Computed values

hydroxylated m-HfO2(-111) (2.3 terminal OH/nm², 2.3 bridging OH/nm²), reaction O-H* + MoOCl4 → O-MoOCl3* + HCl, 1.31 nm² supercell; optB88-vdW//r2SCAN+rVV10 (remark: not checked against measurements); ΔE_rxn (separated reactants → separated products) -0.94 eV
bare W(110), reaction [C8H20NSi]* + Hf(NMe2)4 → NMe2* + [C8H20NSi]Hf(NMe2)3* (Hf(NMe2)4 = tetrakis(dimethylamido)hafnium) at a full inhibitor layer of (tert-butyl)(dimethylamino)dimethylsilane (bound by SiMe2(tBu)(NMe2) → SiC8H20N* + ½ H2; 2.0 per nm²), 1.48 nm² cell, gas at 10 Pa; transition-state theory on rev-vdW-DF2//r2SCAN+rVV10 (remark: not checked against measurements; from a constrained structure, not a true saddle; the final products' energy is unknown; with estimated vibrations); log10 of the net rate per site in s⁻¹ at 150 °C, ignoring competing reactions -49.2; log10 of the net rate per site in s⁻¹ at 250 °C, ignoring competing reactions -41.1; log10 of the net rate per site in s⁻¹ at 350 °C, ignoring competing reactions -35.6
amorphous SiO2 with 4.1 Si-CH3 per nm², reaction Hf(NEtMe)4 → Hf(NEtMe)3* + NEtMe* (opening one of the surface's Si-O bonds; Hf(NEtMe)4 = tetrakis(ethylmethylamido)hafnium), 1.45 nm² cell, gas at 10 Pa; transition-state theory on ωB97M-V//r2SCAN+rVV10 (remark: r2SCAN+rVV10 missed its lab check on sticking probabilities; a lower path may exist; may include the release of crowding strain; one patch of a glass that a learned potential made; the saddle covers only part of the step; the slab may have a lower form); Arrhenius activation energy E_a with the adsorbed state as initial state, T = 250 °C 1.55 eV; log10 of the first-order rate constant for reaction of the adsorbed species, in s⁻¹, at 250 °C -7.8; log10(k_rev/s⁻¹) at 250 °C -3.0; log10 γ (γ = reaction probability per collision) at 250 °C -18.6
clean Ru(0001), reaction CCTBA → C12H9Co2O6* + H* (by C-H scission; CCTBA = dicobalt hexacarbonyl tert-butylacetylene) at a full inhibitor layer of butanethiol (bound by BuSH → C4H9S* + ½ H2; 5.7 per nm²), 1.57 nm² supercell; rev-vdW-DF2//r2SCAN+rVV10 (remark: not checked against measurements; a surface atom is drawn up, over an unknown barrier; from a constrained structure, not a true saddle); E_TS − E(separated reactants) 6.07 eV; activation barrier from the adsorbed state 6.67 eV; ΔE_TS, inhibited minus uninhibited surface, each at its best site 12.18 eV